{"compound": "β-trisilicon tetranitride", "space_group": "P6₃/m, hexagonal", "system": "O(N) defect (site 1 of 2), 3.12% O doping", "experiment": "undoped Si3N4 (amorphous): band gap = 5.0 eV (approximate value)", "method": "GGA-PBE", "computed maximum bandgap in the neighbourhood of the Fermi energy [eV]": 4.225, "computed ε(lowest unoccupied) − ε(highest occupied) [eV]": 0.000}
{"compound": "tungsten(IV) selenide (WSe₂)", "system": "P(Se) defect in a sheet, biaxially strained in plane by +1%, doped at 1 in 24", "method": "GGA-PBE", "computed maximum bandgap in the neighbourhood of the Fermi energy [eV]": 1.349, "computed ε(lowest unoccupied) − ε(highest occupied) [eV]": 0.000}